DFT results

Compound  Space group  Case  Theory  Remark  Result
LiPVO4F  P-1, no. 2  Mo-on-vanadium substitution (site 1 of 2), doped with 25% molybdenum  HSE06 hybrid DFT  -  lattice constant a 5.220 Å; lattice constant b 5.324 Å; lattice constant c 7.349 Å; mean distance from the doped site to its 6 nearest neighbours 2.074 Å; change in volume per atom 2.099 %
Li4Ba2SrCaP4  C2/m, no. 12  -  DFT (PBEsol)  -  shear modulus (Hill average) 33.33 GPa; Young's modulus (Hill average) 80.48 GPa; energy of mixing from Li2BaCaP2 and Li2BaSrP2 in the P-3m1 structure 7.625 meV/atom; Poisson's ratio (Hill average) 0.207; longitudinal speed of sound in a polycrystal 5.115 km/s; transverse speed of sound in a polycrystal 3.109 km/s
Ti2IrO5  C2/m, no. 12  -  r2SCAN meta-GGA  -  formation energy -2.33 eV per atom
TiNi3Zn2  P4/mmm, no. 123  -  DFT (PBEsol)  -  density of states within about 0.2 eV of the Fermi level 0.661 states/eV per atom; shear modulus (Hill average) 50.81 GPa; Young's modulus (Hill average) 138.5 GPa; elastic constant C11 195.3 GPa; elastic constant C12 142.9 GPa; elastic constant C13 162.1 GPa
Tl2ZrBr6  R-3  -  rev-vdW-DF2  -  formation energy -1.44 eV per atom
CaVAs2O8  C2/m  (100) surface, 12.0 Å film  DFT (PBEsol)  -  net magnetic moment 0.03 μB per atom
KRhTe2  R3m, no. 160  -  r2SCAN meta-GGA  -  formation energy -0.74 eV per atom
(110)-oriented RhCo surface  I41/amd, no. 141  film thickness 9.0 Å  DFT-LDA  -  net magnetic moment 1.08 μB per atom
Ta4Nb3C7  R-3m, no. 166  Ti-on-Ta substitution (site 1 of 2), doped with 8.33% titanium  HSE06 hybrid DFT  -  density of states within about 0.4 eV of the Fermi level 0.269 states/eV per atom
IrCuZnGa  I-4m2, no. 119  -  TM  doubtful: it includes the strain energy of another functional's geometry  formation energy -0.28 eV per atom
TiRhP  P31m, no. 157  neutral vacant Ti site, supercell of 27 atoms  r2SCAN meta-GGA  -  mean outward shift of the defect site's first shell of neighbours -0.007 Å; largest shift of a host atom 0.100 Å
TiTa2NbC4  P4/mmm  (110) surface, 8.8 Å film  DFT (PBEsol)  -  surface energy 1.73 J/m²